Task: estimate the PBEsol result for Ru: the Ru(0001) surface with 1 C, 1 Ru and 3 H added, structure 9cf69e.
Answer: energy relative to the starting structure -0.03 eV

Q: What does DFT (r2SCAN) give for NiBaO2 [Cmcm, #63]?
A: The computed band gap is 0.85 eV.